DFT results

formula	symmetry	functional	volume [Å³/atom]
KPbPmBr<sub>6</sub>	#163	r2SCAN+rVV10	37.5